Calculated properties

We ran mBEEF on a neutral Nb vacancy (site 2 of 5) in Nb14MoRh (P4/mmm) (32-atom cell, from the pure elements) (remark: doubtful: it includes the strain energy of another functional's geometry) and found that its defect formation enthalpy ΔH_f is 2.6 eV.
We ran optB88-vdW on neutral antisite Te on the B sublattice in Hf2BTe (No. 166) (28-atom cell, from the pure elements) (remark: doubtful: it includes the strain energy of another functional's geometry) and found that its defect formation enthalpy ΔH_f is 1.9 eV.
When a neutral S-on-Se antisite (site 3 of 4) in In5Ga3Se4S4 (P1) (32-atom cell, from the pure elements) is calculated with PET-MAD-S 1.6+D3(BJ) (machine-learned potential), the defect formation enthalpy ΔH_f is -0.3 eV.
We ran PET-OMAD-S (machine-learned potential) on neutral antisite Ge on the Se sublattice (site 1 of 3) in SnGe6Se3Te4 (No. 8) (56-atom cell, from the pure elements) and found that its defect formation enthalpy ΔH_f is 1.2 eV.
When a neutral Ag self-interstitial in Au6AgSn (No. 187) (24-atom cell, from the pure elements) is calculated with r2SCAN, the defect formation enthalpy ΔH_f is 1.9 eV.
We ran HSE06 on neutral antisite Fe on the Pt sublattice (next to 2 Fe and 10 Ni) in FePt3Ni8 (No. 10) (24-atom cell, from the pure elements) (remark: doubtful: it includes the strain energy of another functional's geometry) and found that its defect formation enthalpy ΔH_f is -0.1 eV.
When a neutral Si vacancy (next to 3 Ge and 1 Si) in ordered Si0.5Ge0.5 (No. 2) (32-atom cell, Si-rich) is calculated with PBEsol, the defect formation enthalpy ΔH_f is 2.8 eV.
We ran r2SCAN+SOC on a neutral Rh vacancy (next to 8 Rh and 4 V) in VRh6Ga (No. 123) (32-atom cell, from the pure elements) and found that its defect formation enthalpy ΔH_f is 2.3 eV.
When a neutral Ge vacancy (site 2 of 7) in SnGe13 (No. 44) (28-atom cell, Ge-rich) is calculated with HSE06 (remark: doubtful: it includes the strain energy of another functional's geometry), the defect formation enthalpy ΔH_f is 2.2 eV.
When a neutral H interstitial defect in Ni8Ge (No. 139) (27-atom cell, Ge-rich) is calculated with r2SCAN+rVV10 (remark: doubtful: it includes the strain energy of another functional's geometry), the defect formation enthalpy ΔH_f is 0.0 eV.
We ran SevenNet-0 (machine-learned potential) on a neutral C interstitial defect in Ti3Mo3Al2 (No. 155) (32-atom cell, from the pure elements) and found that its defect formation enthalpy ΔH_f is 0.3 eV.
We ran PET-OMat-S (machine-learned potential) on a neutral In vacancy in ScIn (No. 123) (32-atom cell, Sc-rich) and found that its defect formation enthalpy ΔH_f is 1.0 eV.
We ran PBEsol on neutral antisite Ge on the Sn sublattice in SnGe10Si (No. 156) (48-atom cell, from the pure elements) and found that its defect formation enthalpy ΔH_f is -0.3 eV.
We ran rMS-RPBEl on a neutral N interstitial in Y2RhGa6 (P-3) (27-atom cell, from the pure elements) (remark: doubtful: it includes the strain energy of another functional's geometry) and found that its defect formation enthalpy ΔH_f is 0.7 eV.
When a neutral Cd vacancy (site 1 of 6) in Cd6HgSe7 (No. 160) (42-atom cell, from the pure elements) is calculated with PET-MAD-S 1.6 (machine-learned potential), the defect formation enthalpy ΔH_f is 3.3 eV.
We ran r2SCAN on a neutral N vacancy in Ta2NbV3N6 (No. 174) (36-atom cell, from the pure elements) and found that its defect formation enthalpy ΔH_f is 3.6 eV.